When TiMoZn4 in F-43m is calculated with DFT (PBEsol), the bulk modulus B0 is 156 GPa.

When Ga2SnSrZn in Imm2, #44 is calculated with DFT (PBEsol), the bulk modulus B0 is 54 GPa.

When Ta2V in I4/mmm, #139 is calculated with PET-OMAD-S (machine-learned potential), the bulk modulus B0 is 174 GPa.

When CdHg2MgSe4 in P3m1, #156 is calculated with PET-OMAD-S+D3(BJ) (machine-learned potential), the bulk modulus B0 is 53 GPa.